Computed values

CoMnGe2 (C2/m, monoclinic) was studied in r²SCAN, where its density equals 7.56 g/cm³, its energy above competing phases equals 106 meV/atom, its cohesive energy equals 4.00 eV/atom and its states at Fermi level equals 0.48 per eV per atom.
CoScVS4 (Cm) was studied in r2SCAN+rVV10, where its magnetic moment equals 0.00 μB/atom.
Within HSEsol, La6In2BCl (Fm-3m) is found to have a density of 5.88 g/cm³ and an energy above competing phases of 124 meV/atom.
Within r²SCAN, the (10-13) surface plane of AlRu3Cr2 (P-3m1, trigonal) is found to have a work function of 4.56 eV.
Within HSE06, Ti2Rb4NH2OF15 (P1, triclinic) is found to have a calculated band gap of 5.48 eV.
Within r²SCAN, the (001) surface plane of Al2Ga2W2Si (C2/m, monoclinic) is found to have a work function of 4.81 eV.
GaCoCr2 (P2/m, monoclinic) was studied in r²SCAN, where its formation energy equals -0.10 eV/atom.
V2HfO5 (Cmc21, orthorhombic) was studied in r2SCAN+U, where its formation energy equals -2.98 eV/atom.
CaB2O4 (Pccn) was studied in r²SCAN, where its calculated least direct gap equals 5.29 eV.
Within r²SCAN, Ti2Zn3Ge (P63/mmc) is found to have a largest atomic moment of 0.87 μB, a magnetisation of 0.00 T, a size of the spin polarisation at Fermi level of 0.00 % and a lead of parallel spins over the best other order of -13.7 meV per magnetic atom.
CuAl2O4 (I-42d) (double counting: following, bands: r2scan, kelvin: 600) was studied in r2SCAN+DMFT at 600 K, where its magnetic ions' share of the states at the poorer edge of the gap by DMFT, taken as 0 if there is no gap or a wide band sets it equals 52 %.
Within r²SCAN, Ra2BaWO6 (Fm-3m) is found to have a bulk modulus of 104 GPa.